{"compound": "Si (elemental silicon)", "system": "substitutional W impurity, charge state -1, 1 unpaired electron", "method": "HSE06", "remark": "from a small supercell, whose images affect the defect strongly; the force constants are rough", "on-site IFC of W (softest axis) [eV/Å²]": 17.6, "on-site IFC of W (intermediate axis) [eV/Å²]": 19.8, "on-site force constant of W along the stiffest direction [eV/Å²]": 19.8}